Computed values

optB88-vdW//rev-vdW-DF2 gives atomic N adsorbed on Ir(111) precovered with 7.8 Cl per nm² (1.03 nm² cell) (remark: the same calculation in rev-vdW-DF2 missed its lab check on clean surfaces; the layer rearranges into a higher form than its reference, and a lower one may exist; the search may have missed a lower arrangement of the layer) a formation energy relative to NH3(g) and H2(g) of 1.57 eV and a change in E_ads with respect to the pristine surface (positive = less strongly bound) of 1.06 eV.